Calculated properties

Q: What does transition-state theory on rev-vdW-DF2//r²SCAN+rVV10 give for the reaction O-H* + CoCp2 → O-Co(C5H5)* + CpH (CoCp2 = bis(cyclopentadienyl)cobalt) at a full inhibitor layer of acetic acid (bound by AcOH + OH* → C2H3O2* + H2O; 3.4 per nm²) on a-SiO2 with an OH site density of 4.1 sites/nm² (cell footprint 1.45 nm², gas pressure set to 10 Pa) (remark: not checked against measurements; an unconfirmed saddle; one patch of a glass that a learned potential made; the slab has a lower form; with estimated vibrations)?
A: The E_a(from adsorbed state, 250 °C) in the Arrhenius rate law is 1.37 eV, the decadic logarithm of the rate coefficient in s⁻¹ for reaction out of the adsorbed state at 250 °C is -2.3, the base-10 logarithm of the reverse rate coefficient in s⁻¹ at 250 °C is 12.4 and the lg of the reactive collision probability at the surface at 250 °C is -14.4.

Task: estimate the r²SCAN + dilute-defect thermodynamics with r²SCAN vibrations result for the point defect V_Al in AlOs [Pm-3m] (remark: this method missed its lab check on diffusion in compounds; uses lower magnetic states in which it wasn't relaxed).
Answer: lg c_d at thermal equilibrium, 400 °C, stoichiometric material, c_d per lattice site -25.7, log10 of the equilibrium defect concentration per lattice site at 400 °C with 0.2 at.% excess Al -27.5 and log10 of the equilibrium defect concentration per lattice site at 400 °C with 0.2 at.% excess Os -23.8

Q: What does RPBE//r²SCAN+rVV10 give for the etch step *La + *OH + HBr(g) → *La-Br + H2O(g) (HBr turning OH into H2O) on hydroxylated hexagonal La2O3(0001), with 10.0 OH per nm² (1.20 nm² supercell) (remark: not checked against measurements; a better way to the gas may need less; a higher saddle may lie on the way; a lower path may exist; the saddle covers only a later part of the step; the saddle may be that of another motion; the surface has many forms, and lower ones may exist; the surface is metastable, as it has a lower form)?
A: The E_a,overall (largest rise from any state to a later one, incl. desorption) is 0.50 eV.

Q: What does PBE0-D3(BJ)//ωB97X-D3(BJ) give for the gas-phase dissociative electron attachment e⁻ + SiH3(OEt) → SiH3⁻ + OEt (remark: not checked against measurements; a structure keeps a stray imaginary mode)?
A: The thermochemical reaction threshold ΔE(0 K) is 3.07 eV.

Q: What does ωB97X-D3(BJ) give for gaseous ScCl2(NCO) (name: dichloro(isocyanato)scandium)?
A: The net Hirshfeld charge on the Sc atom is 0.79 e, the per-atom Cl Hirshfeld charge is -0.24 e and the Hirshfeld charge on the isocyanato ligand is -0.31 e.

Q: What does PBEsol + Boltzmann transport with a constant relaxation time give for Cu6Ca2P5 [I4/mmm] (geometry optimized at the r²SCAN level) (remark: the same calculation in r2SCAN missed its lab check on Hall coefficients for a constant mean free path)?
A: The ordinary Hall coefficient R_0 at 295 K in a weak field parallel to a (negative for electron-like carriers) is 5.36 ×10⁻¹⁰ m³/C, the R_H (ordinary, B → 0, B ∥ c, T = 295 K, negative if electron-like) is -1.62 ×10⁻¹⁰ m³/C and the low-field ordinary Hall constant at 295 K, averaged over field directions (positive if hole-like) is 3.03 ×10⁻¹⁰ m³/C.

Task: estimate the PBEsol result for O on N's site in a stack of amorphous HfO2 between TiN(001) electrodes (4.2 Å inside the electrode from interface 1, at a site bonded to 6 Ti, 8.6×10¹³ per cm²) (remark: one site in one model; only its sign was checked against measurements).
Answer: electron barrier shift (positive for an increase in effective work function) 0.00 eV

Task: estimate the one-shot HSE06 on r²SCAN+rVV10 orbitals and geometries result for a free-standing (111) slab of monoclinic (P21/c) ZrO2 with 5 cation layers (4 substitutional (NH)_O per 49 Å² of each surface) (remark: not checked against measurements).
Answer: surface energy (mean of both faces, relative to the crystal and free NH3 and H2O at 0 K) 2.63 J/m2, energy with respect to the bulk monoclinic (P21/c) phase and isolated NH3 and H2O molecules at 0 K 812.0 meV per cation and surface functionalization energy per O replaced by NH (from the bare film, reactant NH3, byproduct H2O, negative if downhill) 1.072 eV

Q: What does r²SCAN+rVV10//rev-vdW-DF2 give for the reaction CH4* → CH3* + H* on Al-terminated Al3Ta(110) (remark: not checked against measurements)?
A: The reaction energy relative to isolated adsorbed species, without coadsorbate interactions is 0.60 eV.

Q: What does r²SCAN give for an O atom (bonded to 2 In and 2 Zn; 2.71 Å from the defect) at interstitial H (charge -1; as H on metal; nearest metals Zn at 1.6 Å, Zn at 2.0 Å, In at 2.7 Å, Ga at 2.8 Å and Zn at 3.1 Å) in amorphous InGaZnO4 (cooled at 270 K/ps) (remark: such values missed their lab check; a learned potential made the glass; usually not the lowest form at this charge; includes a lasting rearrangement of the glass)?
A: The ¹⁷O NMR quadrupolar coupling parameter C_Q is -3.81 MHz and the quadrupolar asymmetry parameter η_Q is 0.26.

Task: estimate the ωB97M-V//ωB97X-D3(BJ) result for the gas-phase dissociative ionization e⁻ + SnH2(OMe2) → SnH2 + Me2O⁺ + 2 e⁻ (remark: not checked against measurements).
Answer: thermochemical reaction threshold ΔE(0 K) 10.38 eV

Q: What does r²SCAN+rVV10 give for a surface Ru atom (bonded to 6 Al and 4 Ru, and to 2 Br of the adsorbate; 0.3 Å above the adsorbate-free surface's top heavy atom) beside reacted SiBr4 (split into BrSi (on Ru), 2 × Br (on Al and Ru) and Br (on Ru)) on bare RuAl(110) (coverage 1.00 per nm²) (remark: other products may be lower)?
A: The smallest bonded Ru–Al distance is 2.58 Å, the largest bond length d(Ru–Al) is 2.75 Å, the d_min(Ru–Ru) is 2.96 Å, the max. Ru-Ru bond distance is 3.16 Å, the smallest r(Ru–Br) to the adsorbed species is 2.60 Å and the longest Ru–Br(ads) bond length is 2.61 Å.